According to rev-vdW-DF2, the conversion of adsorbed CH<sub>3</sub>CO and adsorbed oxygen into adsorbed CH<sub>2</sub>CO and adsorbed OH on Ru(10-15) has a C-H distance in the transition state (breaking bond) of 1.45 Å, a H-O distance in the transition state (forming bond) of 1.31 Å, a magnitude of the transition state's imaginary frequency (rigid slab) of 1592 cm-1, a net Bader charge on the adsorbate in the transition state of -1.52 e and a zero-point correction to the forward barrier of -0.17 eV. At the rev-vdW-DF2 level, the reaction cyclo[CH2CH2CH2CH2CH2]* → cyclo[CH2CH2CH2CH2CH]* + H* on Si-terminated ZrSi2(021) (axes c < a < b) (remark: the barrier may be too low, as DFT didn't follow the whole path) shows a C-H distance in the transition state (breaking bond) of 1.80 Å, a magnitude of the transition state's imaginary frequency (rigid slab) of 142 cm-1, a net Bader charge on the adsorbate in the transition state of -0.85 e and a zero-point correction to the forward barrier of -0.14 eV.